Calculations on SrSeO4 (Cmce) with r2SCAN yield an elastic stiffness C11 of 126 GPa, an elastic stiffness C12 of 11.9 GPa, an elastic stiffness C13 of 35.0 GPa, an elastic stiffness C22 of 113 GPa, an elastic stiffness C23 of 30.1 GPa and an elastic stiffness C33 of 147 GPa.